Formula & Space group & Method & Remark & Enthalpy of formation [eV/atom] \\
\hline
ScZrW$_4$ & F$\bar{4}$3m & LDA & doubtful: it includes the strain energy of another functional's geometry & -0.04 \\